When bis(hexafluoroacetylacetonato)copper adsorbed on bare Ru(0001) slab (10 Pa gas pressure, 1.57 nm² cell) is calculated with transition-state theory on optB88-vdW//r2SCAN+rVV10 (remark: not checked against measurements; crowded by its periodic images; the adsorbed molecule has a nearly broken bond), the log10 of the equilibrium fractional coverage by the intact molecule at 250 °C, ignoring reactions is 0.0.
When trimethylindium adsorbed on a full inhibitor layer of (dimethylamino)trimethylsilane (bound by SiMe3(NMe2) + H* → SiC3H9* + C2H7N; 2.5 per nm²), less one molecule per cell, on amorphous HfO2 film surface with an areal OH density of 6.7/nm² (10 Pa gas pressure, 1.19 nm² cell) is calculated with transition-state theory on HSE06-D3(BJ)//r2SCAN+rVV10 (remark: not checked against measurements; one patch of a glass that a learned potential made; with estimated vibrations), the log10 of the equilibrium fractional coverage by the intact molecule at 250 °C, ignoring reactions is -2.7.
We ran transition-state theory on HSE06-D3(BJ)//r2SCAN+rVV10 on tetrakis(dimethylamido)hafnium adsorbed on a full inhibitor layer of ethanol (bound by EtOH + OH* → C2H5O* + H2O; 5.7 per nm²), less one molecule per cell, on model of the native oxide film on cobalt, wurtzite CoO(0001) with bridging OH at a surface density of 5.7 nm⁻² (10 Pa gas pressure, 1.40 nm² cell) (remark: not checked against measurements; with estimated vibrations) and found that its log10 of the equilibrium fractional coverage by the intact molecule at 250 °C, ignoring reactions is -9.1.
We ran transition-state theory on r2SCAN+rVV10 on Mo(CO)6 adsorbed on a full inhibitor layer of 1-octanethiol (bound by OctSH → C8H17S* + ½ H2; 5.6 per nm²) on clean (100) surface of TiN (10 Pa gas pressure, 1.78 nm² cell) (remark: not checked against measurements; with estimated vibrations) and found that its log10 of the equilibrium fractional coverage by the intact molecule at 250 °C, ignoring reactions is -10.3.
When MoCl5 adsorbed on a full inhibitor layer of bis(dimethylamino)dimethylsilane (bound by SiMe2(NMe2)2 → SiC4H12N* + C2H6N*; 1.3 per nm²) on clean TiSi2(001) with the C54 structure (10 Pa gas pressure, 1.57 nm² cell) is calculated with transition-state theory on r2SCAN+rVV10 (remark: not checked against measurements; the inhibitors move aside, over an unknown barrier; the slab has a lower form; with estimated vibrations), the log10 of the equilibrium fractional coverage by the intact molecule at 400 °C, ignoring reactions is 0.0.
When trihydrido(trimethylamine)aluminium adsorbed on a full inhibitor layer of (dimethylamino)trimethylsilane (bound by SiMe3(NMe2) + H* → SiC3H9* + C2H7N; 2.8 per nm²), less one molecule per cell, on amorphous SiO2 film surface with an areal OH density of 4.1/nm² (10 Pa gas pressure, 1.45 nm² cell) is calculated with transition-state theory on ωB97M-V//r2SCAN+rVV10 (remark: not checked against measurements; one patch of a glass that a learned potential made; the slab has a lower form; with estimated vibrations), the log10 of the equilibrium fractional coverage by the intact molecule at 250 °C, ignoring reactions is -6.6.
When MoO2Cl2 adsorbed on a full inhibitor layer of pinacolborane (bound by HBpin → BC6H12O2* + ½ H2; 2.6 per nm²), less one molecule per cell, on bare Mo(110) slab (10 Pa gas pressure, 1.54 nm² cell) is calculated with transition-state theory on optB88-vdW//r2SCAN+rVV10 (remark: not checked against measurements; with estimated vibrations), the log10 of the equilibrium fractional coverage by the intact molecule at 400 °C, ignoring reactions is 0.0.
We ran transition-state theory on r2SCAN+rVV10 on tricarbonyl(trimethylenemethane)ruthenium adsorbed on a full inhibitor layer of aniline (bound by aniline → C6H6N* + ½ H2; 3.0 per nm²) on bare Rh(111) slab (10 Pa gas pressure, 0.99 nm² cell) (remark: not checked against measurements; r2SCAN+rVV10's magnetism here may be an artefact; with estimated vibrations) and found that its log10 of the equilibrium fractional coverage by the intact molecule at 250 °C, ignoring reactions is -6.8.
When HfCl4 adsorbed on a full inhibitor layer of pinacolborane (bound by HBpin → BC6H12O2* + ½ H2; 2.7 per nm²), less one molecule per cell, on bare W(110) slab (10 Pa gas pressure, 1.48 nm² cell) is calculated with transition-state theory on optB88-vdW//r2SCAN+rVV10 (remark: not checked against measurements; the inhibitors move aside, over an unknown barrier; with estimated vibrations), the log10 of the equilibrium fractional coverage by the intact molecule at 250 °C, ignoring reactions is 0.0.
We ran transition-state theory on rev-vdW-DF2//r2SCAN+rVV10 on H2 adsorbed on amorphous Si3N4 with 4.3 NH2 and 4.3 NH per nm², carrying the product of N-H* + CoCp2 → N-Co(C5H5)* + CpH (10 Pa gas pressure, 1.16 nm² cell) (remark: not checked against measurements; a bond of the adsorbed molecule is much longer than in the gas; includes a rearrangement of the surface; one patch of a glass that a learned potential made; the precursor's own reaction is doubtful; the reference surface relaxed to a lower form; the slab has a lower form) and found that its log10 of the equilibrium fractional coverage by the intact molecule at 250 °C, ignoring reactions is -8.8.
When tetrakis(dimethylamido)hafnium adsorbed on a full inhibitor layer of butanethiol (bound by BuSH + NH2* → C4H9S* + NH3; 3.4 per nm²) on Si(100)-(2×1), with one NH2 and one H on each dimer, and every NH2 on the same side of the row (1.18 nm² cell, gas at 10 Pa) is calculated with transition-state theory on optB88-vdW//r2SCAN+rVV10 (remark: not checked against measurements; with estimated vibrations), the log10 of the equilibrium fractional coverage by the intact molecule at 250 °C, ignoring reactions is -7.2.
When bis(cyclopentadienyl)dimethylhafnium adsorbed on a full inhibitor layer of aniline (bound by aniline → C6H6N* + ½ H2; 5.4 per nm²) on bare Cu(111) (1.48 nm² cell, gas at 10 Pa) is calculated with transition-state theory on r2SCAN+rVV10 (remark: not checked against measurements; with estimated vibrations), the log10 of the equilibrium fractional coverage by the intact molecule at 250 °C, ignoring reactions is -10.1.
When tricarbonyl(trimethylenemethane)ruthenium adsorbed on a full inhibitor layer of ethanol (bound by EtOH + OH* → C2H5O* + H2O; 3.4 per nm²), less one molecule per cell, on amorphous MoO3 with 4.1 × 10¹⁴ OH/cm² (model of Mo native oxide) (10 Pa gas pressure, 1.46 nm² cell) is calculated with transition-state theory on HSE06-D3(BJ)//r2SCAN+rVV10 (remark: not checked against measurements; one patch of a glass that a learned potential made; with estimated vibrations), the log10 of the equilibrium fractional coverage by the intact molecule at 250 °C, ignoring reactions is -6.9.
We ran transition-state theory on r2SCAN+rVV10 on bis(ethylcyclopentadienyl)ruthenium adsorbed on a full inhibitor layer of (dimethylamino)trimethylsilane (bound by SiMe3(NMe2) → SiC5H14N* + ½ H2; 2.0 per nm²), less one molecule per cell, on clean β-Mo2N-type tetragonal W2N(001) (10 Pa gas pressure, 1.46 nm² cell) (remark: not checked against measurements; its electronic state is in doubt; the slab has a lower form; with estimated vibrations) and found that its log10 of the equilibrium fractional coverage by the intact molecule at 250 °C, ignoring reactions is -2.3.
When tetrakis(dimethylamido)hafnium adsorbed on Si0.5Ge0.5(100) whose mixed Si-Ge dimers bear OH on Si and H on Ge, on alternating sides of the row (10 Pa gas pressure, 1.22 nm² cell) is calculated with transition-state theory on optB88-vdW//r2SCAN+rVV10 (remark: not checked against measurements; one random arrangement of the alloy), the log10 of the equilibrium fractional coverage by the intact molecule at 250 °C, ignoring reactions is -9.4.
We ran transition-state theory on optB88-vdW//r2SCAN+rVV10 on HfCl4 adsorbed on a full inhibitor layer of (dimethylamino)trimethylsilane (bound by SiMe3(NMe2) → SiC5H14N* + ½ H2; 1.9 per nm²), less one molecule per cell, on bare Ir(111) slab (10 Pa gas pressure, 1.59 nm² cell) (remark: not checked against measurements; with estimated vibrations) and found that its log10 of the equilibrium fractional coverage by the intact molecule at 250 °C, ignoring reactions is 0.0.